With RPBE ΔSCF on r²SCAN+rVV10 geometries, we obtain for an N atom (bonded to 2 H and N) of gaseous 1,1-dimethylhydrazine (Me2NNH2) (isolated molecule) a N 1s ionization potential (IP, relative to vacuum, aligned to one experimental line) of 405.46 eV and a N 1s chemical shift referenced to the nitrogen atom bonded to 3 H in the free NH3 molecule of -0.06 eV. With transition-state theory on HSE06-D3(BJ)//r²SCAN+rVV10, we obtain for (cyclopentadienyl)tris(dimethylamido)hafnium adsorbed on a full inhibitor layer of acetic acid (bound by AcOH + OH* → C2H3O2* + H2O; 3.4 per nm²) on amorphous SiO2 with 4.1 OH per nm² (1.45 nm² cell, gas at 10 Pa) (remark: not checked against measurements; one patch of a glass that a learned potential made; the slab has a lower form; with estimated vibrations) a log10(θ) at adsorption-desorption equilibrium for the intact molecule, 250 °C, reactions ignored of -8.2. Calculations on an O atom (bonded to 1 In and 3 Zn at 1.97 to 2.16 Å) (the lower in coupling of 2 such) in amorphous indium zinc oxide with an atomic In:Zn ratio of 1:3 (defect-free, quenched sample 3) with LAK on r²SCAN geometries (remark: such values missed their lab check; a learned potential made the glass) yield a ¹⁷O quadrupole coupling C_Q (eQV_zz/h) of -2.31 MHz. Calculations on the gas-phase dissociation AsH(iPr)⁻ → AsH⁻ + iPr with ωB97M-V//ωB97X-D3(BJ) (remark: not checked against measurements) yield a dissociation energy D_0 of 2.27 eV. With ωB97X-D3(BJ), we obtain for gaseous Mo(C2H4)(CO)⁺ (sextet, cation of: carbonyl(ethylene)molybdenum) (remark: a ground state's spin is unsure) a ZPE correction of 1.642 eV. Calculations on a surface Mo atom (bonded to 10 Mo, and to Cl of the adsorbate; 0.1 Å above the adsorbate-free surface's top heavy atom; one of 4 alike) beside intact adsorbed TaCl5 on uncovered (110) face of molybdenum (coverage 0.89 per nm²) with PBEsol ΔSCF on r²SCAN+rVV10 geometries (remark: its lab check passed, but had no case like this; at best metastable, as a reacted form is lower) yield a Mo 3d5/2 BE (vs. EF, one-point calibration to experiment) of 227.74 eV and a Mo 3d5/2 CLS relative to the substrate component of -0.15 eV. Calculations on a ligand-exchange intermediate for MoOCl3(g) + AlH(CH3)2(g) → MoH(O)Cl2(g) + Al(CH3)2Cl(g) (doublet, with both the old and the new bonds) with ωB97X-D3(BJ) yield a Mo–Cl separation for the bond that undergoes scission in the reaction of 2.44 Å, a Mayer bond index of the Mo-Cl bond that the reaction cleaves of 0.64, an Al–H separation for the bond that undergoes scission in the reaction of 1.76 Å, a Mayer bond index of the Al-H bond that the reaction cleaves of 0.34, a Mo-H internuclear distance for the bond formed in going from reactants to products of 1.79 Å and a Mayer bond index of the Mo-H bond that the reaction creates of 0.59. With harmonic transition-state theory on rev-vdW-DF2, we obtain for the decomposition of surface-bound CH3OH to surface-bound CH2OH and hydrogen adatom on Ru(10-15) (remark: this method missed its lab check on barriers) a decadic logarithm of the forward rate coefficient in s⁻¹ at 200 °C of 9.0, a decadic logarithm of the forward rate coefficient in s⁻¹ at 300 °C of 9.5, a decadic logarithm of the forward rate coefficient in s⁻¹ at 400 °C of 9.8, a log10 kb (s⁻¹ per site, unit coverages) at 300 °C of 5.3 and a log10 of the reactive sticking coefficient at 300 °C of 0.0. Calculations on clean c-TaN(100) substrate, distorted, after N2 adsorption (coverage 0.65 per nm², intact) with r²SCAN+rVV10 (remark: the thin slab distorts; the surface is metastable, as it has a lower form) yield a shortest interfacial N-Ta bond, adsorbate N to substrate Ta of 2.01 Å and a largest Δr(N–N) upon adsorption of 0.108 Å. With transition-state theory on optB88-vdW//r²SCAN+rVV10, we obtain for the reaction O-H* + Hf(MeCp)2Me(OMe) → O-Hf(MeCp)2(OMe)* + CH4 (Hf(MeCp)2Me(OMe) = methoxo(methyl)bis(methylcyclopentadienyl)hafnium) at a full inhibitor layer of (dimethylamino)trimethylsilane (bound by SiMe3(NMe2) + H* → SiC3H9* + C2H7N; 2.5 per nm²), less one molecule per cell, on non-crystalline HfO2 with 6.7 surface OH groups per square nanometer (1.19 nm² cell, gas at 10 Pa) (remark: not checked against measurements; a spectator ligand has slipped on or left its metal; one patch of a glass that a learned potential made; the separated products may be too high; with estimated vibrations) a log10[k_des(product) (s⁻¹)] at 250 °C of 12.9. With r²SCAN-D4//ωB97X-D3(BJ), we obtain for gaseous Ga(AsH3)⁻ (triplet, anion of: (arsine)gallium) (remark: the singlet is spin-contaminated, so the true gap is probably about twice this) a singlet energy relative to the triplet (without ZPE) of 0.12 eV. Calculations on the Si-terminated MoSi2(10-11) slab (hexagonal bulk structure) with CH3CH2CH2CH3 adsorbed with r²SCAN+rVV10//rev-vdW-DF2 (remark: the same calculation in rev-vdW-DF2 missed its lab check on binding energies) yield a harmonic free energy of adsorption at 10 Pa and 200 °C of 0.70 eV, a harmonic free energy of adsorption at 10 Pa and 300 °C of 0.92 eV and a harmonic free energy of adsorption at 10 Pa and 400 °C of 1.13 eV.